HSE06 on r2SCAN geometries gives cubic AlAs in F4̄3m, No. 216 (under uniaxial compression along [110], all other stress components relaxed) (remark: past the first instability in r2SCAN; on a coarse k-mesh that may miss the band edges) a band-gap energy at the highest point of the r2SCAN stress–strain curve of 0.00 eV.
r2SCAN with half a core hole predicts that an O atom (of a hydroxyl; neighbours Zn at 1.95 Å (which has 4 O), Zn at 1.97 Å (4 O), Zn at 2.03 Å (4 O); H at 1.028 Å; 1.03 Å from the defect) at interstitial H (charge +1; as a hydroxyl; nearest metals Zn at 2.3 Å, Zn at 2.4 Å, Zn at 2.6 Å, Zn at 2.6 Å and Zn at 2.6 Å) in amorphous In-Zn-O with In:Zn = 1:2 (spectral broadening 1 eV, measured ZnO peak used as the energy calibration standard) (remark: such values missed their lab check; a learned potential made the glass) has an O K-edge absorption threshold (taken at a cross-section of 0.25 Mb) of 533.83 eV, an O K-edge XAS intensity-weighted average energy (IWAE, 528–548 eV) of 540.36 eV, an oxygen K-edge absorption peak energy (1st of 2 peaks) of 537.0 eV and an O K-edge NEXAFS peak energy (2nd peak out of 2) of 541.3 eV.
rev-vdW-DF2 predicts that an ordered monolayer of the sulfonic acid C12H26O3S (R-SO3H → RSO3* + H*, R = dodecyl, H* on a surface anion) on clean RuO₂(110) surface (5.1 molecules/nm², 2 per cell) (remark: this kind of calculation missed its lab check; r2SCAN+rVV10's magnetism here may be an artefact; such changes were mostly too negative; not every molecule is bonded to the surface; protons moved, so the layer isn't quite the equation's product; without spin, though the layer may be magnetic) has a change in work function after coating (Δφ) of -1.02 eV.
optB88-vdW//rev-vdW-DF2 gives Al(C₂H₅)₂F_ads → Al(C₂H₅)₂_ads + F_ads on aluminum-terminated NiAl(100) (remark: this method puts whole depositions too far uphill) a surface reaction energy ΔE, each adsorbate in its own cell of -0.11 eV.
PBEsol predicts that monoclinic HfO₂, space group P21/c, doped with lithium (6.25% of cation sites) and containing 4.69% compensating oxygen vacancies (zero pressure, one Hf₃₀Li₂O₆₁ SQS) (remark: not checked against measurements) has an energy above the polar orthorhombic phase (Pca2_1) of -53.9 meV per formula unit.
harmonic transition-state theory on r2SCAN+rVV10//rev-vdW-DF2 gives splitting of CH₂C(N)NC* into CH₂CN* + CN* on the mixed aluminum/ruthenium-terminated RuAl(110) surface (remark: the same calculation in rev-vdW-DF2 missed its lab check on barriers; the slab's lower magnetic state isn't used) a lg(k_fwd/s⁻¹) at 200 °C of 4.1, a lg(k_fwd/s⁻¹) at 300 °C of 5.9, a lg(k_fwd/s⁻¹) at 400 °C of 7.2 and a log10 of the backward rate constant in site⁻¹ s⁻¹ at 300 °C and unit coverages of 3.1.
r2SCAN+rVV10 predicts that Hf₀.₂₅Zr₀.₇₅O₂ in the tetragonal P42/nmc structure with Ca replacing 6.25% of the cations, charge-balanced by vacancies on 3.12% of the O sites (zero pressure, one Zr₂₃Hf₇Ca₂O₆₂ SQS) (remark: this method missed its lab check; the tetragonal cell is distorted, and is tetragonal only on average) has an orientationally averaged static dielectric constant, clamped cell of 34.0, a lowest principal static dielectric constant at constant strain of 26.4, an intermediate principal static κ at fixed strain of 30.1 and a highest principal static relative permittivity at constant strain of 45.5.
ωB97M-V/SMD//B3LYP-D4 with 12 explicit outer waters gives [Fe(C₄H₄O₆)(OH)(H₂O)₄]⁻ dissolved in water (octahedral, quintet, ligand bound by 1 carboxyl O, protonated at alcohol O ×2; ligand, in any protonation state: L-tartrate) a total intrinsic atomic orbital (IAO) charge on the outer waters of -0.28 e.